Q: What does DFT-r2SCAN give for an In atom (bonded to 5 O; 2.58 Å from the defect) at interstitial H (charge +1; as a hydroxyl; nearest metals In at 2.6 Å, In at 2.6 Å, In at 2.6 Å, In at 2.8 Å and Zn at 2.8 Å) in indium zinc oxide (amorphous, 5 In per 1 Zn) (remark: not checked against measurements; a learned potential made the glass; includes a lasting rearrangement of the glass; without the cell's charged background, about 0.2 eV higher per unit of positive charge; with the core hole its sign may differ)?
A: The In 1s binding energy shift in the initial-state approximation, relative to the In mean in the pristine film is 0.34 eV and the In 1s binding energy shift in the initial-state approximation, relative to the same atom without the defect is 0.02 eV.

Task: estimate the RPBE-D3//r2SCAN+rVV10 result for RuCp2 adsorbed on bare tetragonal SrTiO3(001), TiO2-ended (coverage 0.83 per nm², intact) (remark: not checked against measurements; the real surface's reconstruction is left out).
Answer: adsorption energy E_ads (negative = exothermic) -1.07 eV

Q: What does DD-PBE0 on HSE06 geometries give for a Ga–vacancy defect pair (Ga_{Al}–Vac_{Al}) in wurtzite AlN (charge -1, spin 1, about C1 symmetry, nucleus: N with 3 Al at 1.87 to 1.89 Å, with the most spin)?
A: The isotropic ¹⁴N hfcc is 14.7 MHz, the dipolar hyperfine coupling T of ¹⁴N (A∥ = A_iso + 2T) is 18.3 MHz, the e²Qq/h (¹⁴N) is 5.39 MHz and the local spin population from Voronoi analysis is 0.809 electrons.

Task: estimate the harmonic transition-state theory on r2SCAN+rVV10//rev-vdW-DF2 result for surface Si3H8 splitting into SiH3SiH2 and SiH3, all adsorbed, on Co/Si-terminated CoSi(100) precovered with 3.4 CH2CHCH2 per nm² (in-plane cell area 1.17 nm²) (remark: the same calculation in rev-vdW-DF2 missed its lab check on clean surfaces' barriers; the barrier may be far too high, as the path may not begin at the reactant's lowest pose; the layer rearranges into a higher form than its reference, and a lower one may exist; a lower path, on which other bonds change too, may exist; the slab's lower magnetic state isn't used).
Answer: log10(sr) at 300 °C, with sr the reactive sticking coefficient without blocking by the layer -11.8

Task: estimate the r2SCAN+rVV10 result for the band of the bend of OH bonded to Si (one mode per cell) at the reacting site after the step O-SiH3* + H2O → O-SiH2(OH)* + H2 (earlier: SiH3(NiPr2) binds at O-H and loses NiPr2 as HNiPr2) on a-InGaZnO4 surface at a coverage of 6.9 OH/nm² (in-plane cell area of 1.2 nm²) (remark: not checked against measurements; one small patch, and a learned potential made the glass; the product may have lower forms).
Answer: IR intensity per cell with the field normal to the surface 4.1 km/mol

Q: What does rev-vdW-DF2 give for HI adsorbate on Rh(111) with a preadsorbed Me-amd density of 2.5 nm⁻² (1.57 nm² cell, Me-amd: N,N'-dimethylacetamidinate) (remark: this method missed its lab check on clean surfaces; an adsorbed state may be short-lived; the clean surface's cell may differ in width)?
A: The adsorption energy difference from the bare surface (positive if weaker) is 0.00 eV.

Q: What does DFT-PBEsol give for the band of the Ru-C stretch of CH bonded to two C and Ru (mixed with the skeletal bend at CH bonded to two C and Ru; the higher in wavenumber of 2 such; one mode per cell) at the reacting site after the step Ru(chd)(CO)3 → Ru(chd)(CO)2* + CO (chd = 1,3-cyclohexadiene) on hydroxylated α-Al2O3(0001) with a bridging OH density of 15.3 nm⁻² (in-plane cell area of 1.4 nm²) (remark: the product may have lower forms)?
A: The average length of the bonds undergoing the stretching vibration is 2.132 angstrom.

Q: What does r2SCAN+rVV10 give for GaN(10-10) with one OH on each top Ga and one H on each top N, after 2.0 OH per nm² are replaced by Cl (surface area of 0.99 nm² per cell)?
A: The no. of broken back bonds (whole cell) is 0.

Task: estimate the HSE06-D3(BJ)//r2SCAN+rVV10 result for the reaction SiH2Cl2(g) → SiHCl2* + H* (dissociative adsorption) at the two atoms of one dimer (bare Si and bare Si) on clean Si(001)-2×1, with one As atom just under the site (2.36 nm² cell) (remark: r2SCAN+rVV10 missed its lab check on barriers; its electronic state is in doubt).
Answer: Ea (relative to the adsorbed state) 0.50 eV and overall energy barrier (largest rise from any state to a later one) 0.50 eV

Task: estimate the r2SCAN on HSE06 geometries result for a Be–N defect pair (Be_{C}–N_{C}) in diamond (C) (charge +1, spin 1, about C3v symmetry, nucleus: C with 4 C at 1.53 to 1.55 Å, 2.42 Å from the atom with the most spin, mean of 3 alike).
Answer: local spin population from Voronoi analysis 0.029 electrons

Task: estimate the HSE06+D3(BJ)//r2SCAN+rVV10 result for a single Re adatom on monolayer MoSe2 (unreacted with the surface) (remark: the same calculation in r2SCAN+rVV10 missed its lab check; rests on an intact structure that is metastable against reacting with the surface).
Answer: energy released on adsorbing a free atom from vacuum (positive if exothermic) 1.24 eV

Task: estimate the ωB97X-D3(BJ) result for the transition state of the gas-phase silylation Pt(CH3)2(CO)2 + Si2H6 → Pt(SiH3)(CH3)(CO)2 + SiH3CH3 (singlet path, step 1 of 2).
Answer: Si–C distance (bond formed in the reaction) 3.01 angstrom and Mayer bond order (MBO) of the Si–C bond created during the reaction 0.03

Q: What does LC-ωPBE-D3(BJ)/SMD//B3LYP-D4 give for HF2⁻ attack on a Ti(OH)2F-OTi(OH)3 cluster representing TiO2 with Ti–O bond rupture in aqueous medium (3 extra explicit H2O, [etchant] = 1 M, incoming ligand coordinates to the metal first) (remark: this method missed its lab check; the change with temperature is unreliable; the metal has fewer neighbors than in many solids, so may react far more easily than its film; the metal may hold too few waters; ωB97M-V's barriers on metals are below measured ones; forms with a further bridge, which can be much lower, were left out)?
A: The base-10 logarithm of the per-bond Eyring rate in s⁻¹ at 80 °C and an etchant concentration of 1 mol L⁻¹ is 5.2.

Task: estimate the G0W0@ωB97X-D3(BJ)//ωB97X-D3(BJ) result for gaseous Si(vinyl)2 (name: divinylsilicon).
Answer: IE of occupied level 7, numbered from the top with degenerate levels merged 15.1 eV, IE of occupied level 8, numbered from the top with degenerate levels merged 16.0 eV, IE of occupied level 9, numbered from the top with degenerate levels merged 16.7 eV, IE of occupied level 10, numbered from the top with degenerate levels merged 18.8 eV and IE of occupied level 11, numbered from the top with degenerate levels merged 19.6 eV

Task: estimate the DFT-r2SCAN result for an O atom (bonded to 2 In, 1 Ga and 1 Zn; 3.78 Å from the defect) at an O vacancy (charge 0; the missing O was bonded to 3 In; nearest metals In at 1.5 Å, In at 2.3 Å, In at 2.8 Å, In at 3.8 Å and In at 3.9 Å) in amorphous In-Ga-Zn oxide (In:Ga:Zn = 4:1:1) (remark: not checked against measurements; a learned potential made the glass; includes a lasting rearrangement of the glass; with the core hole its sign may differ).
Answer: O 1s binding energy shift in the initial-state approximation, relative to the O mean in the pristine film -0.08 eV and O 1s binding energy shift in the initial-state approximation, relative to the same atom without the defect 0.01 eV

Task: estimate the rev-vdW-DF2 result for AlH2Cp adsorbed on Al-terminated Ni2Al3(10-11) (remark: an adsorbate's ring lies on the surface, and has nearly left its metal).
Answer: ΔZPE of adsorption -0.02 eV, net Bader charge of the adsorbate -2.92 e, adsorption-induced work function shift Δφ for a surface area of 1.21 nm² per adsorbate 0.11 eV and highest harmonic vibrational frequency of the adsorbate 2948 1/cm

Task: estimate the DFT-r2SCAN result for a near-interfacial V_Si center in a Si4O5N2-on-Si(001) stack (2.1 Å into Si from interface 1, 4-fold Si-coordinated site) (remark: one site in one model; one charge is only metastable; the same calculation in HSE06 missed its lab check).
Answer: defect level (+2/+1) above EV of silicon -0.21 eV and defect level (-1/-2) above EV of silicon 1.15 eV

Q: What does DFT-HSE06 give for an In–S defect pair (In_{Ge}–S_{Ge}) in alpha-Ge (at the measured lattice, charge 0, spin 1/2, about C3v symmetry, nucleus: Ge with 4 Ge at 2.45 Å, 7.93 Å from the atom with the most spin, mean of 6 alike) (remark: the cell is far too small for this state; sensitive to the k-mesh; the isotropic part lacks core polarization)?
A: The isotropic hyperfine coupling A_iso of the ⁷³Ge nucleus is -12.1 MHz and the ⁷³Ge axial hyperfine parameter b (defined by A∥ = a + 2b) is -0.24 MHz.

Task: estimate the DFT-PBEsol result for the 8-formula-unit PbTiO3 perovskite supercell with 2 Zr substituted for Ti (single SQS, relaxed to zero stress) (remark: not checked against measurements; functionals give different forms of the perovskite cell).
Answer: ΔE vs. 0.75 PbTiO3 (perovskite) + 0.25 PbZrO3 (perovskite) 28.4 meV per formula unit

Task: estimate the optB88-vdW on rev-vdW-DF2 geometries result for an ordered monolayer of the thiol C11H25NS (R-SH → RS* + ½ H2, R = 11-aminoundecyl) on clean Ir(111) (remark: not checked against measurements; a thicker slab probably binds a little more strongly; a small difference, which magnifies errors).
Answer: ΔE per added molecule (3.93 → 4.49 molecules/nm², ΔE < 0 favorable) -2.8 eV and ΔE per added molecule (4.49 → 5.24 molecules/nm², ΔE < 0 favorable) -1.6 eV

Q: What does DFT-r2SCAN give for a Si dangling bond (backed by one Ge, one O and one Si) with added F near the interface of SiO2 on Si0.5Ge0.5(001) strained to Si (at a depth of 0.7 Å in the Si0.5Ge0.5 from interface 2) (remark: one site in one model; the site was built around H, so may be tight; a lower structure may be missing; not checked against measurements)?
A: The binding energy of F relative to an interstitial F 8.4 Å into the Si0.5Ge0.5, EF at the VBM of Si0.5Ge0.5 (positive = bound) is 2.92 eV, the binding energy (bound if positive) versus interstitial F at a depth of 8.4 Å in Si0.5Ge0.5, Fermi energy at mid-gap of Si0.5Ge0.5 is 2.98 eV and the E_bind(F) w.r.t. F_i 8.4 Å into Si0.5Ge0.5, positive if bound, EF at CBM(Si0.5Ge0.5) is 2.77 eV.

Q: What does DFT-HSE06 give for a Ge dangling bond (Ge_3≡Ge•) with added H near the GeO2/Ge(001) interface (depth in Ge = 0.8 Å, relative to interface 1) (remark: one site in one model; shallow levels aren't counted; a lower structure may be missing)?
A: The stable charge state throughout the Ge band gap is 0.00 e.

Task: estimate the HSE06 on r2SCAN geometries result for an O atom (bonded to 3 In and 1 Zn; 2.80 Å from the defect) at an O vacancy (charge 0; the missing O was bonded to 3 In; nearest metals In at 1.7 Å, In at 2.1 Å, In at 3.4 Å, In at 3.6 Å and In at 3.8 Å) in amorphous In-Zn oxide (In:Zn = 2:1) (remark: such values missed their lab check; a learned potential made the glass; it may ionize in a larger cell; the sign means little, as η is near 1).
Answer: nuclear quadrupole coupling constant C_Q of ¹⁷O -2.51 MHz

Q: What does LDA on r2SCAN+rVV10 geometries give for a ferroelectric Pca2_1 Hf0.5Zr0.5O2(001) film sandwiched between W(110) electrodes under short-circuit conditions (8 cation planes, ordered alloy, strained bcc tungsten electrodes, atomically sharp interfaces, single domain, cubic-fluorite-referenced polarization pointing from the bottom to the top electrode, one additional H atom between cation planes 4 and 5 from the bottom, areal density one per 79 Å², net charge zero) (remark: not checked against measurements)?
A: The ΔEf(added H), H2 reference at 0 K, uncorrected is 0.68 eV.

Q: What does HSE06 ΔSCF on r2SCAN+rVV10 geometries give for an O atom (bonded to Mo, and to Hf of the surface; one of 2 alike) of intact adsorbed MoO2Cl2 on amorphous HfO2 with 6.7 F per nm² (coverage 0.84 per nm²) (remark: not checked against measurements; one small patch, and a learned potential made the glass; the surface is metastable, as it has a lower form; at best metastable, as a reacted form is lower; less sure, as electrons probably drifted into a level that the hole pulls down)?
A: The O 1s binding energy shift relative to O bonded to Mo in gas-phase MoO2Cl2 is -0.16 eV.

Task: estimate the DFT-r2SCAN result for sphalerite-type AlN with Be and Sn occupying 4.17% and 4.17% of the cation sublattice, respectively (fully relaxed, single Al44Be2Sn2N48 SQS) (remark: not checked against measurements).
Answer: relative energy with respect to the wurtzite phase 53.4 meV per formula unit

Task: estimate the r2SCAN+rVV10 result for the reaction As-As + HF → As-F + H-As of one molecule with one As-As bond in amorphous As2Se3 (at one 2.57 Å bond picked for a low product, with the attacked As bonded to 2 Se and 1 As, and the leaving As to 2 Se and 1 As at angles of 97° and 98° to the bond) (remark: this method missed its lab check on reaction energies; a learned potential made the glass).
Answer: ΔGr (T = 25 °C, pi = 1 bar for every gas) 0.33 eV, ΔGr (T = 400 °C, pi = 1 bar for every gas) 0.87 eV and ΔGr (T = 900 °C, pi = 1 bar for every gas) 1.55 eV

Task: estimate the r2SCAN ΔSCF on r2SCAN+rVV10 geometries result for a C atom (bonded to H and 2 C; one of 4 alike) of intact adsorbed benzotriazole on Ru(0001), with a quarter layer of O in hcp hollows (2×2) (coverage 0.99 per nm²) (remark: not checked against measurements).
Answer: core-level C 1s binding-energy shift (relative to C bonded to H and 2 C in gaseous benzotriazole, a mean over 4 such atoms, after adding the adsorbate-free surface's work function) -1.45 eV, initial-state part of the C 1s shift (relative to C bonded to H and 2 C in gaseous benzotriazole, a mean over 4 such atoms, after adding the adsorbate-free surface's work function) 1.16 eV and final-state (screening) part of the C 1s shift (relative to C bonded to H and 2 C in gaseous benzotriazole, a mean over 4 such atoms, after adding the adsorbate-free surface's work function) -2.61 eV

Task: estimate the LAK on r2SCAN geometries result for an O atom (bonded to 3 Ga; 3.52 Å from the defect) at an O vacancy holding two H (charge +2; as one H on metal and a hydroxyl; the missing O was bonded to 3 Ga; nearest metals Ga at 1.9 Å, Ga at 2.3 Å, Ga at 2.5 Å, Ga at 2.7 Å and Ga at 2.9 Å) in am-Ga2O3 (remark: such values missed their lab check; a learned potential made the glass).
Answer: nuclear quadrupole coupling constant C_Q of ¹⁷O 4.37 MHz

Q: What does a mean-field microkinetic model on optB88-vdW//rev-vdW-DF2 (worse than guessing on published processes) give for thermal ALD of ZrSi2 on Si-terminated ZrSi2(021) (axes c < a < b) from ZrCpCl3, then SiH4 (doses: 10 Pa for 2 s then 100 Pa for 10 s, with 5 s purges) (remark: this model missed its lab check; the model has no sink for the precursor's carbon, so any that stays limits growth; no growth of ZrSi2, with solid SiC favoured; that may be false, as this functional puts deposition too far uphill)?
A: The net Si gain per ALD cycle at a substrate temperature of 100 °C is 0.00 atoms/nm², the net Zr gain per ALD cycle at a substrate temperature of 100 °C is 0.00 atoms/nm², the net Si gain per ALD cycle at a substrate temperature of 200 °C is 0.00 atoms/nm², the net Zr gain per ALD cycle at a substrate temperature of 200 °C is 0.00 atoms/nm², the net Si gain per ALD cycle at a substrate temperature of 300 °C is 0.011 atoms/nm² and the net Zr gain per ALD cycle at a substrate temperature of 300 °C is 0.0053 atoms/nm².

Q: What does RPBE on rescaled r2SCAN geometries give for the bound P–vacancy pair, with the vacancy on the Mo site, in MoN (space group Pnma) (P coordination: 3 N, incl. E_f(V_Mo) vs. elemental Mo, P source: PH3, H2 released) (remark: not checked against measurements; the defect's cell may have distorted, which slightly raises its energy)?
A: The solution energy E_sol excluding zero-point energy is 3.52 eV and the energy of dissolution (r2SCAN ZPVE included) is 3.36 eV.

Q: What does binary-encounter-Bethe (BEB) theory on G0W0 levels//ωB97X-D3(BJ) give for gaseous GaCl2(OSiMe3) (name: dichloro(trimethylsiloxo)gallium) (remark: not checked against measurements)?
A: The total electron-impact ionization cross section at 12 eV is 0.253 Å², the total electron-impact ionization cross section at 15 eV is 2.57 Å², the total electron-impact ionization cross section at 20 eV is 8.16 Å², the total electron-impact ionization cross section at 30 eV is 15.7 Å², the total electron-impact ionization cross section at 50 eV is 21.9 Å² and the total electron-impact ionization cross section at 70 eV is 23.1 Å².